Q: What does PBEsol give for the (110) surface of Zr8C3N2 (C2/m) (5.6 Å film)?
A: The density of states N(E) averaged over approximately E$_F$ ± 0.2 eV is 1.024 states/eV per atom.

Task: estimate the PBEsol result for the neutral $\mathrm{Si_{Li}}$ defect in Li$_2$IrSi$_3$ (P6$_3$/mmc) (cell size N$_{atoms}$ = 36).
Answer: density of states N(E) averaged over approximately E$_F$ ± 0.4 eV 0.206 states/eV per atom

Task: estimate the r2SCAN result for the $\mathrm{Ag_{In}}$ defect in PdAu$_4$In$_2$ (Cmmm) (1 out of 8).
Answer: substitutional energy 0.57 eV

Task: estimate the r2SCAN result for Ta$_2$CrMn$_3$ (R$\bar{3}$m) (remark: doubtful).
Answer: density of states N(E) averaged over approximately E$_F$ ± 0.4 eV 0.751 states/eV per atom, spin polarization P close to the Fermi level 25.34 % and largest single-site spin moment (m$_{max}$) 2.339 μ_B

Task: estimate the r2SCAN result for the AuGaS$_2$ (11$\bar{2}$0) surface (R$\bar{3}$m) (7.2 Å thick film).
Answer: surface formation energy 0.17 J/m^2

Task: estimate the HSE06 result for a (110) film of MnFeAl2 (about 8 Å thick, with Ru for the outermost Fe).
Answer: density of states N(E) averaged over approximately E$_F$ ± 0.2 eV 0.338 states/eV per atom, spin polarization P close to the Fermi level -9.73 % and largest single-site spin moment (m$_{max}$) 3.820 μ_B

Q: What does PBEsol give for the neutral $\mathrm{V_{Mg}}$ defect (next to 10 Mg and 2 Y) in Mg$_5$Y (R32) (cell size N$_{atoms}$ = 24)?
A: The density of states N(E) averaged over approximately E$_F$ ± 0.4 eV is 0.647 states/eV per atom.

Q: What does PBEsol give for the (100) surface of Ba2MnO4 (I4/mmm) (9.8 Å film) (remark: not the ground state)?
A: The magnetic moment is 0.43 Bohr magnetons per atom.